Computed values

According to rVV10, CdI2-type SiS2 has a calculated band gap Eg of 1.3 eV.

According to DFT-HSE06, CoMgSb (F-43m) has a C44 of 44.93 GPa, a Poisson's ratio (Voigt–Reuss–Hill average) of 0.290, a polycrystalline longitudinal sound velocity of 5.067 km/s, a transverse sound velocity vt of the polycrystalline aggregate of 2.757 km/s and a Debye temperature ΘD from the average sound velocity of 350.9 K.

At the MACE-MPA-0 (machine-learned potential) level, CsGeSbI6 (P312) (at 3 gigapascals) shows a volume per atom of 41 Å³/atom.

At the N12 level, SrIn4Bi2 (C2/m) shows a volume per atom of 28 Å³/atom.

At the DFT-PBEsol level, Ru2PtNi (Pmmm) shows a DOS within ~0.2 eV of EF of 1.432 states/eV per atom, a mean Fermi speed of 2.984 10⁵ m/s, a Voigt–Reuss–Hill shear modulus of 143.9 GPa, a Hill-averaged Young's modulus of 372.0 GPa, a Poisson's ratio (Voigt–Reuss–Hill average) of 0.293 and a polycrystalline longitudinal sound velocity of 5.830 km/s.

According to DFT-PBEsol, CaHfN2 (I-42d) has a static relative permittivity of 12.

At the DFT-r2SCAN level, Mg2Mn2S3Te (Pm) shows a net magnetization of 0.0 Bohr magnetons per atom.

According to optB88-vdW, ZrTe (P4/nmm) (ε_biax = -1.2% in the (001) plane) has a strain energy of 4.563 meV per atom and a mean in-plane normal stress in the tension-positive convention of -2.217 GPa.

At the DFT-HSE06 level, Mg2Ge4S3Se3 (Cm) shows a mass density of 4.408 g/cc, a ⟨dNN⟩ of 2.554 angstrom, a lattice constant a of 20.04 angstrom, a lattice parameter b of 3.864 angstrom, a unit-cell parameter c of 6.959 angstrom and a lattice parameter β (conventional cell) of 110.0 degrees.

At the DFT-PBEsol level, YAgZn (P-6m2) shows a DOS within ~0.4 eV of EF of 0.733 states/eV per atom, a highest zone-center phonon frequency of the computed cell of 188.6 cm^-1, an orientationally averaged unscreened plasma frequency of 5.173 eV, an ab-plane unscreened plasma frequency of 5.321 eV, a c-axis Drude plasma frequency of 4.862 eV and a mean ρ0 × λ over crystal directions of 10.39 10⁻¹⁶ Ω m².

At the DFT-r2SCAN level, MgFeO2 (I41/amd) shows a net magnetization of 1.0 Bohr magnetons per atom.

According to PET-OMAD-S (machine-learned potential), monteponite (CdO) (ε_biax = -1.5% in the (110) plane) has a softest optical mode frequency at q = 0 (negative if unstable) of 253.4 cm^-1.